compound & method & nearest-neighbor Hf distance at the step foot [Å] & size of the Hirshfeld local spin moment at the step foot [Bohr magnetons] \\
\hline
single Ag adatom at a type-A step edge (square microfacet) of Hf(0001) & GGA-PBEsol & 2.83 & 0.00 \\